Simulation summary

Sc2CoAl4Ge2 (I4/mmm) by DFT-PBEsol -> DOS near EF (about ±0.2 eV) 0.269 states/eV per atom
hexagonal Ga₂Hf₆Ir (No. 189), at 8 GPa by vdW-DF2 -> DOS near EF (about ±0.2 eV) 0.981 states/eV per atom